DFT results

LiZrPd2 (P4/mmm) by r²SCAN, from the optical spectrum → intraband plasma energy ħω_p 4.51 eV
Sr3GaN3 (P63/m) by r2SCAN → magnetic moment 0.00 μ_B/atom
LuNi2B2C (lutetium nickel borocarbide) (I4/mmm) by r2SCAN → crystallographic density Dx 8.68 g/cc, signed distance to the hull of all other phases (positive above) -19 meV atom⁻¹, atomization energy per atom 6.16 eV atom⁻¹, N(EF) 0.55 per eV per atom
delafossite copper indium oxide (R-3m) by optB86b-vdW → calculated band gap Eg 0.37 eV
CuCd2InSe4 (I-42m) by r²SCAN+rVV10 → maximum eigenvalue of the hole effective-mass tensor 0.97 m₀, energy separation between the highest and second-highest valence bands at the VBM k-point 0.03 eV, minimum CB to CB+1 separation ΔE_min around the CBM 2.11 eV, minimum energy spacing between the highest and second-highest valence bands near the band edge 0.00 eV, mean effective mass m* of the heavier charge carrier 0.94 m₀, contrast between electron and hole directions 1.0
Sc2ZrO5 (P-1) by LDA (remark: without LO-TO splitting) → highest optical phonon frequency at Γ 715 cm⁻¹
Cs2K8U5O20 (I4/m) by r²SCAN, of the electrons alone, at long wavelengths → birefringence magnitude 0.227, optical index n 1.910
LuBeF5 (Pnma) by r2SCAN → E_form -3.94 eV atom⁻¹
Ca2OsH7 (Fmm2) by r2SCAN → magnetic moment 0.00 μ_B/atom
hexagonal lithium borohydride by HSE06 → calculated minimum direct energy gap 8.49 eV
Li4CaP2 (R-3m) by HSE06 → calculated minimum direct energy gap 2.79 eV, crystallographic density Dx 1.87 g/cc, signed distance to the hull of all other phases (positive above) 3 meV atom⁻¹
Ti3Pt (Pm-3n) by r2SCAN → crystallographic density Dx 8.75 g/cc, signed distance to the hull of all other phases (positive above) -118 meV atom⁻¹, N(EF) 0.73 per eV per atom